{"compound": "KTlCu2Br4", "space_group": "I222", "method": "PBEsol", "average volume per atom [Å3/atom]": 29.2}